Simulation summary

At the hybrid DFT (HSE06) level, tetragonal Ag2ZnBe3Al2Te8 (P-4) shows a theoretical VBM–CBM gap of 2.20 eV. According to DFT (r2SCAN), LiNbO3-type lithium tantalate has a bulk modulus of 134 GPa. Experiment gives it a bulk modulus of 125.9 GPa (single crystal, 298 K, constant E, Reuss value from measured single-crystal elastic constants). At the r²SCAN+rVV10 level, orthorhombic GaAl2Sb3 (Imm2) shows a calculated density of 4.68 g/cm^3, a ΔE vs. competing phases of 1 meV atom⁻¹ and a cohesive energy of the solid of 3.38 eV atom⁻¹. According to DFT (r2SCAN), the orthorhombic YAlS3 (110) surface (Pnma) has a surface energy of 0.75 J m-2. According to hybrid DFT (HSE06), GeTa2O6 (Cc) has a theoretical VBM–CBM gap of 3.38 eV. At the hybrid DFT (HSE06) level, triclinic LiScHf4Zr15O39 (P1) shows a theoretical VBM–CBM gap of 2.18 eV. According to DFT (r2SCAN), the point defect H_i in monoclinic W2ReSi6 (C2/m) has an Eb of one added H atom of -2.07 eV, a volume occupied by a single inserted H atom of 3.6 Å3 and a change in total cell magnetisation on addition of one hydrogen atom of 0.00 μ_B. According to DFT (r2SCAN), CuZn2AlTe4 (I-42m) has a cell volume per atom of 28.0 Å³ per atom.